First-principles data

Ti3Al in P63/mmc by r2SCAN → energy of the cheapest swap of two unlike atoms 0.96 eV
Co12P7Sc2 in P-6 by r2SCAN → energy of the cheapest swap of two unlike atoms 2.49 eV
Dy2Ir2Zn in Immm by r2SCAN → energy of the cheapest swap of two unlike atoms 1.33 eV
GeHfTe4 in Cmc2_1 by r2SCAN+rVV10 → energy of the cheapest swap of two unlike atoms 0.76 eV
CoSi2Zr2 in C2/m by r2SCAN → energy of the cheapest swap of two unlike atoms 2.17 eV
MnSi2Zr in Immm by r2SCAN → energy of the cheapest swap of two unlike atoms 2.13 eV
TiFeCoSi in F-43m by r2SCAN → energy of the cheapest swap of two unlike atoms -0.02 eV
CaAg2SnSe4 in I-4 by r2SCAN → energy of the cheapest swap of two unlike atoms 0.16 eV
PtSb2Zr6 in P-62m by r2SCAN → energy of the cheapest swap of two unlike atoms 1.80 eV
stannite-type CdCu2S4Sn by r2SCAN → energy of the cheapest swap of two unlike atoms 0.26 eV
PrNi3 in R-3m by r2SCAN → energy of the cheapest swap of two unlike atoms 2.02 eV
NiSb2 in Pnnm by r2SCAN (remark: another defect is cheaper) → energy of the cheapest swap of two unlike atoms 3.50 eV
Cu2MgSe4Sn in I-4 by r2SCAN+rVV10 → energy of the cheapest swap of two unlike atoms 0.14 eV
FeCo3Al2 in P-3m1, elements: metals by r2SCAN → energy of the cheapest swap of two unlike atoms 0.18 eV
inverse perovskite Ca3NTl by r2SCAN → energy of the cheapest swap of two unlike atoms 3.54 eV
LaCo2B2 in I4/mmm, elements: metals by r2SCAN → energy of the cheapest swap of two unlike atoms 3.33 eV
Co2TiGa in Fm-3m, elements: metals by r2SCAN → energy of the cheapest swap of two unlike atoms 1.89 eV
SnSr2 in Pnma by r2SCAN (remark: another defect is cheaper) → energy of the cheapest swap of two unlike atoms 4.18 eV
alpha-NaFeO2-type BiKSe2 by r2SCAN → energy of the cheapest swap of two unlike atoms 1.12 eV
Heusler Co2MnSn by r2SCAN → energy of the cheapest swap of two unlike atoms 0.79 eV
MnFe14Ga in Cmmm by r2SCAN → energy of the cheapest swap of two unlike atoms -0.42 eV
Ga2NTi3 in P4_132 by r2SCAN → energy of the cheapest swap of two unlike atoms 3.12 eV
CaRh in Cmcm by r2SCAN → energy of the cheapest swap of two unlike atoms 1.44 eV
Ag2CdSnSeS3 in Cm by r2SCAN+rVV10 → energy of the cheapest swap of two unlike atoms 0.18 eV